First-principles data

PET-OMat-S (machine-learned potential) run on TiZn2Ga (P4/mmm) finished: energy of formation = -0.34 eV/atom
GW (G₀W₀@PBEsol) run on Mg5CdTe6 (P31m) finished: calculated band gap = 3.18 eV